First-principles data

At the r²SCAN with HSE06 band edges level, Se on the Al site (Se_Al) in defect chalcopyrite ZnAl2Se4 (site 2b at 0 0 0.5, in the growth that favours it most) (remark: further charges may be stable) shows a formation energy with Fermi level at valence band top (charge +1) of 0.62 eV, a formation energy with Fermi level at valence band top (charge 0) of 1.77 eV, a formation energy with Fermi level at valence band top (charge -1) of 3.54 eV, a formation energy with Fermi level at valence band top (charge -2) of 6.23 eV and a formation energy with Fermi level at valence band top (charge -3) of 9.09 eV.
According to r²SCAN, the (10-11) face of Ba6In5N (R-3c) (terminated by In over Ba and, on the other side, terminated by Ba over In) has a mean surface energy of 0.57 J/m² and a mean tensile surface stress averaged over directions of 0.3 N/m.
At the r²SCAN level, the (101) surface of Mg4CuGa (I422) (ending in half a plane of Mg over Ga and, on the other side, ending in half a plane of Mg over Mg and Cu) shows a mean surface energy of 0.98 J/m² and a mean tensile surface stress averaged over directions of 1.1 N/m.
According to HSE, F on S's site in 2H-WS2 (P63/mmc) has an emission width at 300 K (electron capture at charge +1) of 0.40 eV.
According to r²SCAN, the (01-12) face of Ba3MgPtO6 (R-3c) (terminated by O over BaMg, from the bulk band edges) has an ionization potential of 3.80 eV.
According to DD-RSH-CAM, Bi on Ca's site in CaBi2O4 (C2/m) has a transition level above valence band (+3/+1) of 1.69 eV and a transition level below conduction band (+3/+1) of 2.11 eV.
According to r²SCAN with HSE06 band edges, a Li-for-Cd substitution (Li_Cd) in CdAl4As4Se (R3m) (in the growth that favours it most) (remark: further charges may be stable) has a formation energy with Fermi level at valence band top (charge 0) of 0.94 eV and a formation energy with Fermi level at valence band top (charge -1) of 1.32 eV.
According to r²SCAN, the (101) face of ordered GaSb0.5P0.5 (I-42d) (terminated by Ga over P, from the bulk band edges) has an ionization potential of 5.24 eV.
According to r²SCAN, the (011) surface of Sr3CaGe2 (Ibam) (ending in Ge over Sr, from the bulk band edges) has an ionization potential of 3.44 eV.
According to r²SCAN, the N–vacancy complex (N_O–V_Ga) in InGaZnO4 (P2/m) (an ordered alloy) (remark: the host may rearrange around N_O–v_Ga(+4); N_O–v_Ga(+4) may not be converged) has a metastable transition level above valence band (+4/+3) of 0.50 eV.
At the HSE level, a B-for-C substitution (B_C) in beta-SiC (remark: further charges may be stable) shows an emission width at 300 K (electron capture at charge 0) of 0.46 eV.
According to r²SCAN with HSE06 band edges, a native Al interstitial (Al_i) in La4Al2O9 (P21/c) (remark: further charges may be stable) has an emission width at 300 K (hole capture at charge +1) of 0.66 eV.
At the r²SCAN+rVV10 with HSE06 band edges level, a C-for-As substitution (C_As) in ordered In0.5Al0.5As (R3m) (site 3a at 0 0 0.62, in the growth that favours it most) shows a formation energy with Fermi level at valence band top (charge 0) of 2.17 eV and a formation energy with Fermi level at valence band top (charge -1) of 2.21 eV.
According to PBE0, Ga on Al's site next to interstitial O in α-Al2O3 (R-3c) (remark: the host may rearrange around Ga_Al–O_i(+2)) has a transition level above valence band (+2/+1) of 0.54 eV.
At the r²SCAN+rVV10 with HSE06 band edges level, a Cu-for-Zn substitution (Cu_Zn) in ZnTe (P63mc) (site 2b at 1/3 2/3 0.12, in the growth that favours it most) (remark: further charges may be stable) shows a formation energy with Fermi level in mid gap of -0.27 eV.
At the r²SCAN level, the (110) face of FeSi (Pm-3m) (terminated by FeSi over FeSi) shows a work function of 4.97 eV.
At the r²SCAN+rVV10 level, Sc(IO3)3 (R-3) shows a layer electron affinity of 2.53 eV, a layer thickness between outermost nuclei of 2.61 Å, a layer strain when freed of 0.5 %, a layer spacing in the crystal of 4.63 Å and a shortest contact between layers of 2.77 Å.
According to r²SCAN, the (100) surface of TiCoPtZn (F-43m) (ending in half a plane of CoPt over TiZn) has a tensile surface stress averaged over directions of 2.4 N/m.
According to r²SCAN, the (100) face of Sc3CuS (Cmcm) (terminated by Sc3CuS over Sc3CuS) has a surface energy of 1.38 J/m2.
According to r²SCAN, the (210) face of PtAsP (P213) (terminated by P over P and 2 Pt, from the bulk band edges) has an electron affinity of 4.56 eV.
According to r²SCAN+rVV10, the (0001) face of BaPtSb (P-6m2) (terminated by a half-occupied layer of Ba over PtSb) has a work function of 1.52 eV.
At the r²SCAN level, the (101) face of Ti2CrPt (P4/mmm) (terminated by a half-occupied layer of Cr over Ti) shows a moment within spheres of topmost atoms (Cr) of 3.46 μB and a moment within spheres of topmost atoms (Ti) of 0.68 μB.
At the HSE level, the (011) face of MnSeO4·5H2O (P-1) (terminated by O (out of OH) over a half-occupied layer of H, H (out of OH) and H, from the bulk band edges) shows an electron affinity of 2.79 eV.
At the r²SCAN with HSE06 band edges level, a native Sc interstitial (Sc_i) in ScInS2 (R-3m) (remark: further charges may be stable) shows a transition level above valence band (+3/+1) of 0.29 eV and a transition level below conduction band (+3/+1) of 0.54 eV.
According to r²SCAN+rVV10 with HSE06 band edges, a Cd monovacancy (V_Cd) in CdC4N2H4Cl2 (C2/m) (in equilibrium with the phases into which the crystal would decompose) (remark: further charges may be stable) has a formation energy with Fermi level at valence band top (charge +2) of 4.06 eV, a formation energy with Fermi level at valence band top (charge +1) of 4.43 eV, a formation energy with Fermi level at valence band top (charge 0) of 5.49 eV, a formation energy with Fermi level at valence band top (charge -1) of 6.80 eV and a formation energy with Fermi level at valence band top (charge -2) of 8.61 eV.
At the r²SCAN+rVV10 with HSE06 band edges level, a Ce-for-In substitution (Ce_In) in CuAu-type In0.5Ga0.5As shows a unpaired electrons (charge +1) of 0.00 and a unpaired electrons (charge 0) of 1.
At the HSE level, the (011) face of Ag2MgF8 (P21/c) (terminated by F over F (out of AgF), Ag (out of AgF), F and F, from the bulk band edges) shows an electron affinity of 7.93 eV.
According to HSE, the Al–vacancy complex (Al_B–V_N) in h-BN (P63/mmc) has a binding energy (positive if they attract) (Al_B(0) + v_N(+1) → Al_B–v_N(+1)) of 2.50 eV and a binding energy (positive if they attract) (Al_B(0) + v_N(0) → Al_B–v_N(0)) of 3.10 eV.
According to r²SCAN with HSE06 band edges, a Se monovacancy (V_Se) in CuAlSeS (I212121) (in the growth that favours it most) has a formation energy with Fermi level in mid gap of 2.32 eV.
According to PBE0, the Mg–vacancy complex (Mg_Al–V_N) in AlN has a transition level above valence band (+2/+1) of 1.58 eV, a transition level above valence band (+1/0) of 1.84 eV, a transition level above valence band (0/-1) of 5.23 eV and a transition level above valence band (-1/-2) of 5.80 eV.
According to HSE, the (101) face of β-WO3 (Pbcn) (terminated by 0.5 W (out of WO) over W0.5O (out of WO), 2 O, 2 O, WO, WO and 2 O, from the bulk band edges) has an ionization potential of 9.33 eV.
According to r²SCAN, the (110) face of anti-ReO3 Cu3N (terminated by 2 Cu over CuN and, on the other side, terminated by CuN over 2 Cu) has a mean surface energy of 1.29 J/m² and a mean tensile surface stress averaged over directions of 1.2 N/m.